Simulation summary

## In1 O6 Sb1 V2 (No. 1)
r²SCAN results
magnetic moment per atom: 0.0 Bohr magnetons per atom

## B1 Co2 F1 O3 (No. 62)
PBE+U results
magnetic moment per atom: 0.0 Bohr magnetons per atom

## InGaCuO4 (indium gallium copper oxide) (No. 160), -0.75% uniaxial strain parallel to [11-20]
GGA-PBE results
magnetic moment per atom: 0.1 Bohr magnetons per atom

## CaCu5-type LaCo5, +0.5% uniaxial strain parallel to [1-100]
GGA-PBEsol results
magnetic moment per atom: 1.1 Bohr magnetons per atom
measured: unstrained LaCo5 (CaCu5 type, P6/mmm): saturation moment per atom 1.18 μB (4.2 K)